Calculated properties

Within scalar-relativistic r2SCAN, a pair of neutral Ga and Au atoms in vacuum (lowest electronic state found, unrestricted calculation) is found to have an expectation value of S² (0.8 Å apart) of 2.01, an expectation value of S² (0.9 Å apart) of 2.01, an expectation value of S² (1 Å apart) of 2.01, an expectation value of S² (1.1 Å apart) of 2.01, an expectation value of S² (1.2 Å apart) of 2.01 and an expectation value of S² (1.3 Å apart) of 0.00. The (V_O + V_Si) complex in alpha-quartz silica (space group P3221) (charge +1, spin 1/2, about C1 symmetry, nucleus: Si with 4 O at 1.58 to 1.89 Å, 2.84 Å from the atom with the most spin) was studied in DD-PBE0 on HSE06 geometries (remark: this charge is never the stable one; the isotropic part lacks core polarization), where its isotropic ²⁹Si hyperfine coupling a equals 11.1 MHz and its axial ²⁹Si hyperfine coupling b (A∥ = a + 2b) equals -1.31 MHz. Within rev-vdW-DF2//r2SCAN+rVV10, the reaction Hf* + 4 F* → Hf vacancy + HfF4(g) at a top Hf atom (originally bonded to 6 F) on amorphous HfF4 (1.39 nm² cell) (remark: not checked against measurements; one site of one small amorphous model) is found to have a desorption energy of the etch product of 2.23 eV. MoO2Cl2 adsorbed on a full inhibitor layer of butyltrihydroxysilane (bound by Si(nBu)(OH)3 → SiC4H11O3* + ½ H2; 5.6 per nm²), less one molecule per cell, on bare TiN(100) (1.78 nm² cell, gas at 10 Pa) was studied in transition-state theory on optB88-vdW//r2SCAN+rVV10 (remark: not checked against measurements; it binds more strongly between the inhibitors; with estimated vibrations), where its log10 of the equilibrium fractional coverage by the intact molecule, ignoring reactions (400 °C) equals -7.7. the first-order saddle point on the gas-phase protolysis pathway from Ir(CH2CHCH2)(CO)3 + N2H4 to Ir(NH2NH)(CO)3 + CH3CHCH2 (singlet pathway) was studied in ωB97X-D3(BJ), where its H-C distance (forming bond) equals 1.35 Å and its H-C Mayer bond order (forming bond) equals 0.59. gaseous BMe2(NH2) (name: aminodimethylborane) was studied in ωB97M-V without VV10//ωB97X-D3(BJ) (remark: not checked against measurements), where its mean static electronic polarizability equals 7.52 Å³. Within rev-vdW-DF2, P-covered RhAl(110) surface with Al/Rh termination (atomic P adlayer) (periodic surface cell of 1.01 square nanometres) (remark: not checked against measurements) is found to have a mean formation energy per adsorbate (1.0 per nm², against PH3(g) and H2(g)) of -0.88 eV, a mean formation energy per adsorbate (4.0 per nm², against PH3(g) and H2(g)) of -0.96 eV, a mean formation energy per adsorbate (5.9 per nm², against PH3(g) and H2(g)) of -0.87 eV, a mean formation energy per adsorbate (7.9 per nm², against PH3(g) and H2(g)) of -0.86 eV, a mean formation energy per adsorbate (9.9 per nm², against PH3(g) and H2(g)) of -0.77 eV and a mean formation energy per adsorbate (11.9 per nm², against PH3(g) and H2(g)) of -0.73 eV. Within r2SCAN, an O atom (bonded to 2 In and 1 Ga at 1.83 to 2.18 Å) in InGaZnO4 with an amorphous structure (no defects, quench #6) (remark: such values missed their lab check; a learned potential made the glass) is found to have a quadrupole coupling C_Q of ¹⁷O of 5.43 MHz and a field-gradient asymmetry η of 0.35. The etch step *IrO + *O → IrO2(g) (the Ir is an adatom, and takes O from the terrace) on Ir(111) with 1.0 O/nm² on the terrace (in-plane supercell area: 1.02 nm2) was studied in rev-vdW-DF2//r2SCAN+rVV10 (remark: not checked against measurements; the open-shell product is less sure), where its reaction energy (to the separated products) equals 4.18 eV and its desorption energy of the gaseous product equals 3.68 eV. the gas-phase reaction e + TiCl2(OH) → OH⁺ + TiCl2 + 2e was studied in r2SCAN-D4//ωB97X-D3(BJ) (remark: not checked against measurements), where its thermochemical threshold energy at 0 K equals 18.03 eV. An O atom (bonded to 2 In and 1 Zn at 2.01 to 2.17 Å) in amorphous In-Ga-Zn oxide (In:Ga:Zn = 10:1:1) (defect-free, quenched sample 2) was studied in r2SCAN (remark: such values missed their lab check; a learned potential made the glass), where its quadrupole coupling C_Q of ¹⁷O equals 3.21 MHz and its field-gradient asymmetry η equals 0.61. SiH2F⁺ formation from gas-phase SiH2FBr (e⁻ + SiH2FBr → SiH2F⁺ + Br + 2e⁻) was studied in PBE0-D3(BJ)//ωB97X-D3(BJ) (remark: not checked against measurements), where its thermochemical threshold energy at 0 K equals 12.26 eV.